Simulation summary

wurtzite ZnO, Mo substituting for Zn, charge +3, spin 1/2, about Cs symmetry, nucleus: Mo with 5 O at 1.79 to 2.16 Å, part of the defect and with the most spin; r2SCAN on HSE06 geometries (remark: not checked against measurements); quadrupole coupling eQVzz/h of ⁹⁵Mo -5.05 MHz